First-principles data

When the gas-phase reaction Mo3F15 → 3 MoF5 is calculated with r²SCAN-D4//PBE0-D3(BJ) (remark: not checked against measurements; a ground state's spin is unsure), the ΔH$_{diss}$ at 298 K is 235.9 kJ/mol.